La5Te4S in I4/mmm
functional: r²SCAN+rVV10
average imaginary part of the interband relative permittivity (800–2500 nm): 14